Computed values

## Ni₂Cu₄Al₇Sn (space group No. 6)
DFT-r2SCAN results
N(E) within ~0.4 eV of E_F: 0.272 states/eV per atom

## Ca₇Bi₃O₂ (space group No. 139), +1.6% (001) biaxial strain
r²SCAN+D3(BJ) results
N(E) within ~0.4 eV of E_F: 0.416 states/eV per atom
energy relative to the unstrained structure: 2.882 meV atom⁻¹
average in-plane normal stress (+ tensile, − compressive): 1.114 GPa

## Mn₃Hg₃S₄Te₂ (space group No. 156), constrained to the Zn₃Hg₃S₄Te₂ lattice
optPBE-vdW results
N(E) within ~0.4 eV of E_F: 0.325 states/eV per atom
spin polarization around the Fermi energy: -64.94 %
maximum local spin moment: 4.304 μB

## MnGe₂ (space group No. 123), alternating spin-up and spin-down (110) planes
DFT-PBEsol results
N(E) within ~0.4 eV of E_F: 0.825 states/eV per atom
maximum local spin moment: 0.000 μB
energy relative to the FM-initialized state: 23.05 meV per Mn atom

## MoNb2WSe8 (space group Pmm2)
DFT (LDA) results
N(E) within ~0.4 eV of E_F: 0.531 states/eV per atom

## Ca₄Fe₄P₄CN₃ (space group No. 107)
DFT-PBEsol results
N(E) within ~0.4 eV of E_F: 0.438 states/eV per atom
G_VRH: 82.47 GPa
VRH-averaged elastic modulus E: 206.9 GPa
elastic constant C11: 266.9 GPa
elastic constant C12: 64.34 GPa
elastic constant C13: 82.01 GPa

## Cd3Hg4S3Se4 (space group R3m), on the lattice of Cd3Pb4S3Se4
DFT-PBEsol results
remark: doubtful
N(E) within ~0.4 eV of E_F: 0.420 states/eV per atom

## C42H24N16Se2 (space group P-1)
r²SCAN+D3(BJ) results
N(E) within ~0.4 eV of E_F: 0.068 states/eV per atom
G_VRH: 5.27 GPa
VRH-averaged elastic modulus E: 13.91 GPa
Poisson's ratio (Voigt–Reuss–Hill average): 0.320

## Rh₄NiPdZn₆ (space group No. 139)
DFT-r2SCAN results
N(E) within ~0.4 eV of E_F: 0.522 states/eV per atom

## orthorhombic dimolybdenum carbide, (100) biaxial strain, ε_∥ = +1.5%, ε_⊥ = 0
DFT-r2SCAN results
N(E) within ~0.4 eV of E_F: 0.555 states/eV per atom
average in-plane normal stress (+ tensile, − compressive): 9.557 GPa

## TiNbAu8Ag2 (space group P4/mmm)
DFT-PBEsol results
N(E) within ~0.4 eV of E_F: 0.541 states/eV per atom
spin polarization around the Fermi energy: -0.86 %

## As₂NbTe₃ (space group No. 164)
DFT (LDA) results
N(E) within ~0.4 eV of E_F: 0.514 states/eV per atom

## CoNiAgSb₄ (space group No. 12)
TM results
N(E) within ~0.4 eV of E_F: 0.548 states/eV per atom

## Pt₉AuSn₂ (space group No. 123)
HSEsol results
N(E) within ~0.4 eV of E_F: 0.597 states/eV per atom

## CrAl12 (space group Im-3), on the lattice of CrPd12
DFT-HSE06 results
N(E) within ~0.4 eV of E_F: 0.290 states/eV per atom

## ZrCr₆Ge₆ (space group No. 191), uniaxial [0001] strain of -2.25%, laterally clamped
DFT-r2SCAN results
N(E) within ~0.4 eV of E_F: 0.733 states/eV per atom
energy relative to the unstrained structure: 10.04 meV atom⁻¹
uniaxial stress (tension positive): -10.53 GPa

## Pt₅S₃Se₆Te (space group No. 156), +0.75% (0001) biaxial strain
v2-sregTM results
N(E) within ~0.4 eV of E_F: 0.266 states/eV per atom

## Sn2Cd6Se6TeS (space group Imm2)
DFT-PBEsol results
N(E) within ~0.4 eV of E_F: 0.154 states/eV per atom

## Cu₃IrIn₈ (space group No. 221), external pressure of 3 GPa
DFT-HSE06 results
remark: doubtful
N(E) within ~0.4 eV of E_F: 0.353 states/eV per atom

## YNi4Si6 (space group I-42m), on the lattice of YRu4Si6
vdW-DF-cx results
N(E) within ~0.4 eV of E_F: 0.474 states/eV per atom

## NbMoSi₂C₄ (space group No. 156), P3m1 chemical order, 10% hetero-pairs
DFT-PBEsol results
remark: doubtful: the average over energy may be far from the value at the Fermi level itself, and can even change the other way
N(E) within ~0.4 eV of E_F: 0.390 states/eV per atom

## Co₂PdFe₉ (space group No. 123)
vdW-DF2 results
N(E) within ~0.4 eV of E_F: 0.954 states/eV per atom
spin polarization around the Fermi energy: -18.45 %
maximum local spin moment: 2.553 μB

## Ti10TaNb (space group C2/m)
vdW-DF-C09 results
N(E) within ~0.4 eV of E_F: 1.587 states/eV per atom

## Ti₂NbCo₈Al (space group No. 69), -1% (001) biaxial strain
DFT-HSE06 results
N(E) within ~0.4 eV of E_F: 0.400 states/eV per atom

## Ni₅Si₂ (space group No. 15)
DFT-r2SCAN results
N(E) within ~0.4 eV of E_F: 0.564 states/eV per atom

## TaNbMn (space group No. 74), alternating spin-up and spin-down (001) planes
DFT-PBEsol results
N(E) within ~0.4 eV of E_F: 0.995 states/eV per atom
maximum local spin moment: 0.791 μB
energy relative to the FM-initialized state: -1.26 meV per Mn atom

## Pd8Mn (space group I4/mmm), spins ferromagnetic
DFT (LDA) results
N(E) within ~0.4 eV of E_F: 1.331 states/eV per atom
spin polarization around the Fermi energy: 18.17 %
maximum local spin moment: 3.545 μB

## Hg4SeS (space group R-3m)
DFT-HSE06 results
N(E) within ~0.4 eV of E_F: 0.227 states/eV per atom

## Ca₂AgSbS₄ (space group No. 74), Imma chemical order, 62% hetero-pairs
revTPSS results
N(E) within ~0.4 eV of E_F: 0.310 states/eV per atom

## CoPd7Pt (space group Imm2), spins ferromagnetic
DFT-PBEsol results
N(E) within ~0.4 eV of E_F: 1.374 states/eV per atom
spin polarization around the Fermi energy: -35.71 %
maximum local spin moment: 2.166 μB

## Zr₂PtSiGe (space group No. 87), constrained to the Ti₂PtSiGe lattice
DFT-PBEsol results
N(E) within ~0.4 eV of E_F: 0.430 states/eV per atom

## Y₃Sc₂SiTe₅ (space group No. 12), +1.6% (010) biaxial strain
DFT (LDA) results
N(E) within ~0.4 eV of E_F: 0.333 states/eV per atom